When La2Ni2O5 [P42/m] is calculated with PET-MAD-S 1.6 (machine-learned potential), the c44 is 46.33 GPa, the polycrystalline Poisson's ratio ν (Hill average) is 0.318, the longitudinal wave velocity of the polycrystalline aggregate is 5.584 km/s, the aggregate shear-wave velocity V_S is 2.887 km/s and the elastic Debye temperature θ_D is 408.3 K.
We ran PET-OMat-S (machine-learned potential) on tetragonal IrTi2 [I4/mmm, no. 139] and found that its c44 is 119.6 GPa, its polycrystalline Poisson's ratio ν (Hill average) is 0.282, its longitudinal wave velocity of the polycrystalline aggregate is 5.311 km/s, its aggregate shear-wave velocity V_S is 2.928 km/s and its elastic Debye temperature θ_D is 389.9 K.
We ran PET-MAD-S 1.6 (machine-learned potential) on rhombohedral Nb3W [R-3m, no. 166] and found that its c44 is 34.88 GPa, its polycrystalline Poisson's ratio ν (Hill average) is 0.388, its longitudinal wave velocity of the polycrystalline aggregate is 4.107 km/s, its aggregate shear-wave velocity V_S is 1.757 km/s and its elastic Debye temperature θ_D is 227.8 K.
We ran PET-MAD-S 1.6 (machine-learned potential) on scheelite-type O4VY [I41/a, no. 88] and found that its c44 is 60.34 GPa, its polycrystalline Poisson's ratio ν (Hill average) is 0.316, its longitudinal wave velocity of the polycrystalline aggregate is 6.973 km/s, its aggregate shear-wave velocity V_S is 3.616 km/s and its elastic Debye temperature θ_D is 528.6 K. When O4VY (I41/amd) is measured, the Poisson's ratio is 0.33 (single crystal, Nd-doped).
We ran PET-OMat-S (machine-learned potential) on tetragonal Co2Ni [I4/mmm, no. 139] and found that its c44 is 139.2 GPa, its polycrystalline Poisson's ratio ν (Hill average) is 0.268, its longitudinal wave velocity of the polycrystalline aggregate is 5.771 km/s, its aggregate shear-wave velocity V_S is 3.248 km/s and its elastic Debye temperature θ_D is 486.6 K.
When trigonal N4Nb2WZr [P3m1, no. 156] is calculated with PET-OMAD-S (machine-learned potential), the c44 is 169.4 GPa, the polycrystalline Poisson's ratio ν (Hill average) is 0.277, the longitudinal wave velocity of the polycrystalline aggregate is 6.977 km/s, the aggregate shear-wave velocity V_S is 3.874 km/s and the elastic Debye temperature θ_D is 584.7 K.
We ran PET-OMAD-S (machine-learned potential) on LaIr2GeSi [I4mm] and found that its c44 is 97.46 GPa, its polycrystalline Poisson's ratio ν (Hill average) is 0.241, its longitudinal wave velocity of the polycrystalline aggregate is 4.819 km/s, its aggregate shear-wave velocity V_S is 2.815 km/s and its elastic Debye temperature θ_D is 356.4 K.
We ran SevenNet-0 (machine-learned potential) on rhombohedral Au4InO8Sb3 [R-3m, no. 166] and found that its c44 is 3.80 GPa, its highest Γ-point phonon frequency of the simulation cell is 541.3 1/cm and its polycrystalline Poisson's ratio ν (Hill average) is 0.423.
We ran SevenNet-0 (machine-learned potential) on rhombohedral Ca3LaNi8 [R3m, no. 160] and found that its c44 is 25.79 GPa, its polycrystalline Poisson's ratio ν (Hill average) is 0.359, its longitudinal wave velocity of the polycrystalline aggregate is 4.632 km/s, its aggregate shear-wave velocity V_S is 2.170 km/s and its elastic Debye temperature θ_D is 290.1 K.
We ran SevenNet-l3i5 (machine-learned potential) on tetragonal AuRu2Y3 [P4/mmm, no. 123] and found that its c44 is 25.61 GPa, its polycrystalline Poisson's ratio ν (Hill average) is 0.378, its longitudinal wave velocity of the polycrystalline aggregate is 4.079 km/s, its aggregate shear-wave velocity V_S is 1.810 km/s and its elastic Debye temperature θ_D is 219.5 K.
We ran PET-OMat-S (machine-learned potential) on tetragonal Cl5NiRb2 [I4mm, no. 107] and found that its c44 is 6.93 GPa, its polycrystalline Poisson's ratio ν (Hill average) is 0.276, its longitudinal wave velocity of the polycrystalline aggregate is 2.622 km/s, its aggregate shear-wave velocity V_S is 1.458 km/s and its elastic Debye temperature θ_D is 153.9 K.
We ran MACE-MPA-0 (machine-learned potential) on Mg2Y3Sc [P4/mmm] and found that its c44 is 40.19 GPa, its polycrystalline Poisson's ratio ν (Hill average) is 0.270, its longitudinal wave velocity of the polycrystalline aggregate is 4.514 km/s, its aggregate shear-wave velocity V_S is 2.534 km/s and its elastic Debye temperature θ_D is 276.2 K.
We ran PBEsol on cubic AlLaMgY [F-43m, no. 216] and found that its c44 is 52.43 GPa, its polycrystalline Poisson's ratio ν (Hill average) is 0.240, its longitudinal wave velocity of the polycrystalline aggregate is 4.576 km/s, its aggregate shear-wave velocity V_S is 2.675 km/s and its elastic Debye temperature θ_D is 298.1 K.
When rhombohedral Fe8GaSc3 [R3m, no. 160] is calculated with PET-OMat-S (machine-learned potential), the c44 is 59.61 GPa and the polycrystalline Poisson's ratio ν (Hill average) is 0.187.
We ran EAM (force field) on tetragonal Cu3PdPt2 [P4/mmm, no. 123] and found that its c44 is 78.95 GPa, its polycrystalline Poisson's ratio ν (Hill average) is 0.367, its longitudinal wave velocity of the polycrystalline aggregate is 4.032 km/s, its aggregate shear-wave velocity V_S is 1.849 km/s and its elastic Debye temperature θ_D is 264.2 K.
When rhombohedral AgCu3Ge4P4S4 [R3m, no. 160] is calculated with PBEsol, the c44 is 34.49 GPa, the highest Γ-point phonon frequency of the simulation cell is 389.4 1/cm, the ΔH_mix relative to CuGePS (R3m) and AgGePS (R3m) is 10.09 meV/atom, the polycrystalline Poisson's ratio ν (Hill average) is 0.322, the longitudinal wave velocity of the polycrystalline aggregate is 5.299 km/s and the aggregate shear-wave velocity V_S is 2.715 km/s.